Calculated properties

According to hybrid DFT (HSE06), Na1.5Li1.5FeF6 fluoride garnet has a calculated band gap Eg of 5.4 eV. According to hybrid DFT (HSE06), ZrSrSb2 (space group R3m) has a calculated band gap Eg of 0.0 eV. At the hybrid DFT (HSE06) level, S2Br2 (sulfur monobromide) (space group Aea2) shows a calculated band gap Eg of 2.9 eV. At the hybrid DFT (HSE06) level, γ-erbium(III) hydride (remark: 4f levels left out) shows a calculated band gap Eg of 0.1 eV.